Simulation summary

CoV (P4/mmm) was studied in PBEsol+DMFT, where its largest lasting moment of a d shell in the paramagnet equals 0.278 μB, its largest instantaneous moment of a d shell equals 1.886 μB and its mass enhancement of the quasiparticles equals 1.391.

TiRhCo4 (F-43m) was studied in PBEsol+DMFT, where its largest lasting moment of a d shell in the paramagnet equals 0.663 μB, its largest instantaneous moment of a d shell equals 1.607 μB and its mass enhancement of the quasiparticles equals 1.931.

Within PBEsol+DMFT, TiAgAl5 (P4/mmm) is found to have a largest lasting moment of a d shell in the paramagnet of 0.156 μB, a largest instantaneous moment of a d shell of 1.664 μB and a mass enhancement of the quasiparticles of 1.083.

ordered ZrNbAl0.75Ga0.25 (Amm2) was studied in PBEsol+DMFT, where its largest lasting moment of a d shell in the paramagnet equals 0.118 μB, its largest instantaneous moment of a d shell equals 1.739 μB and its mass enhancement of the quasiparticles equals 1.069.

WCuIrRh (I-4m2) was studied in PBEsol+DMFT, where its largest lasting moment of a d shell in the paramagnet equals 0.000 μB, its largest instantaneous moment of a d shell equals 1.233 μB and its mass enhancement of the quasiparticles equals 1.032.

Mo3Au2 (I4/mmm) (in the Ta3Au2 lattice) was studied in PBEsol+DMFT, where its largest lasting moment of a d shell in the paramagnet equals 0.140 μB, its largest instantaneous moment of a d shell equals 1.795 μB and its mass enhancement of the quasiparticles equals 1.121.

Within PBEsol+DMFT, MnRh2Al3 (P4/mmm) is found to have a largest lasting moment of a d shell in the paramagnet of 2.420 μB and a largest instantaneous moment of a d shell of 2.873 μB.

Within PBEsol+DMFT, TiWS2Te2 (P3m1) is found to have a largest lasting moment of a d shell in the paramagnet of 0.133 μB, a largest instantaneous moment of a d shell of 1.533 μB and a mass enhancement of the quasiparticles of 1.122.

K2CoF2Br2 (C2/m) (+1% biaxial strain in the (001) plane) was studied in PBEsol+DMFT, where its largest lasting moment of a d shell in the paramagnet equals 2.952 μB and its largest instantaneous moment of a d shell equals 2.965 μB.

Within PBEsol+DMFT, MnCoIrSn (Pmmm) is found to have a largest lasting moment of a d shell in the paramagnet of 3.568 μB and a largest instantaneous moment of a d shell of 3.721 μB.

Within PBEsol+DMFT, NbIrZn (P-62m) is found to have a largest lasting moment of a d shell in the paramagnet of 0.140 μB, a largest instantaneous moment of a d shell of 1.742 μB and a mass enhancement of the quasiparticles of 1.072.

NiAgIn (Imma) was studied in PBEsol+DMFT, where its largest lasting moment of a d shell in the paramagnet equals 0.073 μB, its largest instantaneous moment of a d shell equals 0.967 μB and its mass enhancement of the quasiparticles equals 1.294.

Within PBEsol+DMFT, SrPdPt2O6 (Cmmm) (+4.5% biaxial strain in the (100) plane) is found to have a largest lasting moment of a d shell in the paramagnet of 0.019 μB and a largest instantaneous moment of a d shell of 0.857 μB.

Within PBEsol+DMFT, La2Ni2Sn (Immm) (in the La2Pd2Sn lattice) is found to have a largest lasting moment of a d shell in the paramagnet of 0.109 μB, a largest instantaneous moment of a d shell of 1.007 μB and a mass enhancement of the quasiparticles of 1.282.

Sc4Ru (I4/m) was studied in PBEsol+DMFT, where its largest lasting moment of a d shell in the paramagnet equals 0.015 μB, its largest instantaneous moment of a d shell equals 1.437 μB and its mass enhancement of the quasiparticles equals 1.007.

Within PBEsol+DMFT, Ni2PtAg3Bi6 (R-3) is found to have a largest lasting moment of a d shell in the paramagnet of 0.047 μB, a largest instantaneous moment of a d shell of 0.956 μB and a mass enhancement of the quasiparticles of 1.102.